First-principles data

We ran PBEsol on r2SCAN geometries on vacancy-assisted Ag migration in Ti (P63/mmc, no. 194) (replacing titanium, with a titanium-site vacancy as its partner) (remark: the same calculation in r2SCAN missed its lab check on differences between solutes) and found that its activation energy of diffusion with equilibrium vacancies is 2.81 eV and its activation energy of diffusion at a fixed vacancy concentration is 0.60 eV. We ran HSE06 on V_O defect in the interface region of a-HfO2 on a-InGa3Zn2O8 (0.7 Å into the amorphous InGa3Zn2O8 from interface 2, total charge 0, reaction: the O vacancy + H2 → 2 H on its cations) (remark: one path at one site in one model; may include a change elsewhere in the stack; not checked against measurements) and found that its energy of the final state relative to the neutral site alone and H2 in the gas is -0.57 eV. When the reaction C2H4* → 2 CH2* on Si-terminated PtSi(011) (axes b < a < c) is calculated with optB88-vdW//rev-vdW-DF2 (remark: the same calculation in rev-vdW-DF2 missed its lab check), the activation barrier from the adsorbed reactant is 2.26 eV and the energy of the transition state relative to the gas-phase reactant is 0.49 eV. We ran a collision-limit estimate on ωB97M-V//PBE0-D3(BJ) with Lindemann falloff on the gas-phase reaction AlH(CH3)I → Al(CH3)I + H (remark: not checked against measurements) and found that its log10 of an upper bound on the rate constant in s⁻¹ (300 °C, in 100 Pa of N2) is -15.9.